Simulation summary

Ra₂BiNbO₆ (space group R3̄) | DFT-HSE06 | net magnetic moment: 0.00 μB/atom
CsNaAg₂F₅ (space group P4/mmm) | DFT-r2SCAN | net magnetic moment: 0.00 μB/atom
BaZrN₂ (space group P4/nmm) | DFT-HSE06 | net magnetic moment: 0.00 μB/atom
Rb2BiO3 (space group Cm) | DFT-r2SCAN | net magnetic moment: 0.00 μB/atom
half-Heusler TaIrGe | DFT-r2SCAN | net magnetic moment: 0.00 μB/atom
K6(CO3)2(O2) (space group P1) | DFT-r2SCAN | net magnetic moment: 0.00 μB/atom
Ti₂MoIr₃Ga₃ (space group P6₃/mcm) | DFT-PBE | net magnetic moment: 0.00 μB/atom
Cs₂TiS₃ (space group Cmcm) | r²SCAN+rVV10 | net magnetic moment: 0.00 μB/atom
K₃BS₃ (space group P2₁/m) | DFT-PBE | net magnetic moment: 0.00 μB/atom
B₂O₃ (space group Pbcn) | DFT-r2SCAN | net magnetic moment: 0.00 μB/atom
NiMoCl₆ (space group C2) | r²SCAN+U | net magnetic moment: 0.00 μB/atom
Ba₄Mg₂Fe₂O₁₁ (space group Amm2) | DFT-r2SCAN | net magnetic moment: 0.00 μB/atom
La₇Rh₃ (space group P6₃mc) | DFT-r2SCAN | net magnetic moment: 0.00 μB/atom
CuCrP₂Se₆ (space group C2) | r²SCAN+rVV10 (remark: the magnetic order is undecided) | net magnetic moment: 0.30 μB/atom
LiCaSb (space group P6₃mc) | DFT-r2SCAN | net magnetic moment: 0.00 μB/atom
Nb₃P (space group I4̄) | DFT-r2SCAN | net magnetic moment: 0.00 μB/atom